Formula	Symmetry	Functional	Remark	Result
AsP	No. 12	MS-B86bl	doubtful: it relaxed to a cell whose proportions differ from the given one's by over 8%	density of states within about 0.2 eV of the Fermi energy 0.156 states/eV per atom; mean magnitude of the group velocity on the Fermi surface 5.663 10⁵ m/s
Ni2Co3Pd2	C2/m	DFT-r2SCAN	-	density of states within about 0.2 eV of the Fermi energy 0.801 states/eV per atom; spin polarisation near the Fermi level -69.98 %; largest local spin magnetic moment μ_spin 2.036 μ_B